- TbNiAl2 (space group Cmcm): phonons alone in r²SCAN, at 300 K electron mean free path λ at 300 K (r2SCAN) 8.5 nm
- MgRhGe (space group P4/nmm): phonons alone in r²SCAN, at 300 K electron mean free path λ at 300 K (r2SCAN) 6.1 nm